First-principles data

## am-InGaZnO₄ with a surface OH concentration of 6.9 per nm², C atom (in C6H15O3Si; bonded to 3 H and C; one of 3 alike) of the adsorbed product of the step O-H* + Si(OEt)4 → O-Si(OEt)3* + EtOH, coverage 0.86 per nm²
PBEsol ΔSCF on r2SCAN+rVV10 geometries results
remark: not checked against measurements; one small patch, and a learned potential made the glass; the surface is metastable, as it has a lower form; the product may have lower forms
core-level C 1s binding-energy shift (relative to C bonded to 3 H and C in gaseous Si(OEt)4): -0.79 eV

## atomic F adsorbed on α-cristobalite SiO2(101) with 4.9 single silanols per nm², coverage 0.61 per nm²
ωB97M-V//r2SCAN+rVV10 results
remark: the same calculation in r2SCAN+rVV10 missed its lab check; at best metastable, as a reacted form is lower in r2SCAN+rVV10; a bond of the surface opens
adsorption energy (negative if bound): -0.89 eV
E(adsorbate/surface) − E(surface) − ½E(F₂): -0.07 eV